First-principles data

At the r2SCAN level, a neutral interstitial Ar atom in Ca<sub>4</sub>AuZn (space group P4/mmm, No. 123) (24-site supercell) shows a largest atomic shift in the host crystal of 0.577 angstrom.
At the r2SCAN level, a neutral Ag vacancy in Ba2SrAg2 (space group P4/mbm) (30-atom cell) shows a largest atomic shift in the host crystal of 0.137 angstrom.
According to r2SCAN, a neutral Pd interstitial in Ca2Pd9Sb4 (space group P-3m1) (45-atom cell) has a largest atomic shift in the host crystal of 0.286 angstrom.
According to r2SCAN, neutral interstitial Sb in In<sub>7</sub>As<sub>2</sub>Sb<sub>5</sub> (space group P1, No. 1) (42-site supercell) has a largest atomic shift in the host crystal of 1.313 angstrom.
At the r2SCAN level, a neutral H interstitial in SrVNiAs2 (space group I-4m2) (25-atom cell) shows a largest atomic shift in the host crystal of 0.179 angstrom.
According to r2SCAN, a neutral Ti vacancy (6-fold site) in BaTi<sub>2</sub>AlO<sub>6</sub> (space group Cm, No. 8) (30-site supercell) has a largest atomic shift in the host crystal of 0.412 angstrom.
According to r²SCAN+D3(BJ), a neutral interstitial H atom in W<sub>2</sub>TiMoS<sub>8</sub> (space group Pmm2, No. 25) (24-site supercell) has a largest atomic shift in the host crystal of 0.044 angstrom.
According to r2SCAN, a neutral H interstitial in In2Ga2AlN5 (space group I-4m2) (50-atom cell) has a largest atomic shift in the host crystal of 0.206 angstrom.
According to r2SCAN, neutral interstitial Ga in InGa<sub>4</sub>PSb<sub>4</sub> (space group R3m, No. 160) (30-site supercell) has a largest atomic shift in the host crystal of 0.238 angstrom.
According to r2SCAN, a neutral interstitial Li atom in Ga<sub>8</sub>N<sub>3</sub>P<sub>3</sub>Sb<sub>2</sub> (space group Pm, No. 6) (32-site supercell) has a largest atomic shift in the host crystal of 0.638 angstrom.
According to r2SCAN, neutral interstitial S in Y<sub>2</sub>CS (space group R-3m, No. 166) (28-site supercell) has a largest atomic shift in the host crystal of 1.154 angstrom.
According to r2SCAN, a neutral Ta vacancy (site 2 of 7) in Ta13W3 (space group Amm2) (32-atom cell) has a largest atomic shift in the host crystal of 0.165 angstrom.